Computed values

- Ag$_5$Zn$_6$Al [C2/m, no. 12]: DFT (r2SCAN) permittivity at 633 nm (ε1) -21, permittivity at 633 nm (ε2) 20
- Mg$_2$NiPdGe$_2$ [Ibam, no. 72]: DFT (r2SCAN) permittivity at 633 nm (ε1) -3.1, permittivity at 633 nm (ε2) 11
- Cu$_2$TiGa [Fm$\bar{3}$m, no. 225]: DFT (r2SCAN) unscreened plasma energy of free electrons 4.83 eV, lowest plasmon 15.09 eV, interband onset 0.36 eV, sunlight absorbed by an opaque piece 52 %, daylight through a 10 nm film 38 %, mean interband ε2 from 800 to 2500 nm 14
- Rb$_2$TlZnCl$_5$ [I4/mcm, no. 140]: r2SCAN+rVV10 volume 28.7 Å³/atom
- Ti$_3$Zn$_4$Al$_2$ [C2/m, no. 12]: DFT (r2SCAN) colour CIELAB (L*) 72, colour CIELAB (a*) 3, colour CIELAB (b*) 5, colour CIELAB (C*) 6
- InSn$_5$ [Cmmm, no. 65]: DFT (r2SCAN) resistivity times mean free path along worst axis 7.76 ×10⁻¹⁶ Ω m²
- Mg$_2$GeBi [R3m, no. 160]: r2SCAN+rVV10 colour CIELAB (L*) 70, colour CIELAB (a*) 4, colour CIELAB (b*) -9, colour CIELAB (C*) 10
- BiIrS [Pca2$_1$, no. 29]: DFT (r2SCAN) mean Bader basin volume (Bi) 21.7 Å³, mean Bader basin volume (Ir) 19.3 Å³, mean Bader basin volume (S) 18.3 Å³
- Tl$_3$Ge$_2$Cl$_7$ [I4/mmm, no. 139]: r2SCAN+rVV10 electron mass (in the ab plane) 0.20 m_e
- Li2ThBr6 [P-31m]: r2SCAN+rVV10 mean electron effective mass 34.00 m_e
- CaZnGe [P-6m2]: DFT (r2SCAN) nearest neighbours (Zn–Ge) 2.44 Å, nearest neighbours (Ca–Ge) 3.20 Å, nearest neighbours (Ca–Zn) 3.22 Å
- TlCa2TaO6 [R3]: DFT (r2SCAN) hole mass (in the ab plane) 9.1 m_e, hole mass (along c) 2.8 m_e
- HfZr$_2$C$_3$ [P$\bar{3}$m1, no. 164]: DFT (r2SCAN) bulk modulus 235 GPa
- Hf$_2$S$_3$ [Cc, no. 9]: DFT (r2SCAN) elastic constant (C44) 63.7 GPa, elastic constant (C55) 62.5 GPa, elastic constant (C66) 56.7 GPa, elastic constant (C15) -1.0 GPa, elastic constant (C25) -1.2 GPa, elastic constant (C35) -1.3 GPa
- NaLi2CeI6 [R3]: r2SCAN+U site moments (Ce) 1.03 μB
- Hf$_2$Zr$_8$Ti [C2/m, no. 12]: DFT (r2SCAN) field gradient Vzz (Hf) 6.61 ×10²¹ V/m², field gradient's asymmetry (Hf) 0.86, quadrupole coupling size (Hf) 539 MHz, highest NQR line (Hf) 106 MHz, field gradient Vzz (Ti) 2.51 ×10²¹ V/m², field gradient's asymmetry (Ti) 0.16